DFT results

Calculations on GaInPAs in Ima2 with DFT-PBEsol yield a theoretical VBM–CBM gap of 0.3 eV. With TASK, we obtain for Hg₃PI₃ in Pm (cell parameters taken from Hg₃AsI₃) a theoretical VBM–CBM gap of 1.3 eV. Calculations on C₃H₅As₃O₈ in Cmc2₁ with evGW0@PBEsol yield a theoretical VBM–CBM gap of 4.5 eV. Calculations on Na₆Si₂O₇ in P2/c (under biaxial strain of +1% in the (001) plane) with DD-r²SCANH yield a theoretical VBM–CBM gap of 7.4 eV. Calculations on MgCu₅S₅Se in P3m1 (under biaxial strain of -1.5% in the (0001) plane) with hybrid DFT (HSE06) yield a theoretical VBM–CBM gap of 0.0 eV. Calculations on RbMnSb in P4/nmm with evGW@r²SCAN yield a theoretical VBM–CBM gap of 1.5 eV. With hybrid DFT (HSE06), we obtain for Ag₂HgSiS₄ in Pmn2₁ (under biaxial strain of -3% in the (001) plane) a theoretical VBM–CBM gap of 1.7 eV. With DFT-PBEsol, we obtain for Mg₂SiO₄ in P3̄m1 (-2.25% strain applied along the [11̄00] axis) a theoretical VBM–CBM gap of 4.7 eV. In the lab, unstrained Mg2SiO4 (forsterite, Pnma) shows a band gap of 7.8 eV. With DFT (r2SCAN), we obtain for U₃Si in Pm3̄m a theoretical VBM–CBM gap of 0.0 eV. Measurements on U3Si (I4/mcm) find a band gap of 0 eV (metallic, no gap). Calculations on FeCoB2 in P21/m (P21/m order with 60% unlike pairs) with DFT (r2SCAN) yield a theoretical VBM–CBM gap of 0.0 eV. Calculations on Ni2CoAl5 in Imm2 with DFT (r2SCAN) yield a theoretical VBM–CBM gap of 0.0 eV. Calculations on SiC in P3m1 (+0.75% shear strain between [11-20] and [0001]) with SCAN0 yield a theoretical VBM–CBM gap of 3.6 eV. When unstrained SiC (6H, P63mc) is measured, the band gap is 2.9 eV (298 K).